crystal; symmetry; system; functional; surface energy [J/m²]
Bi1 La4 Pt2 (100); Cmcm; Bi1 La4 Pt2 termination above Bi1 La4 Pt2; r²SCAN; 1.0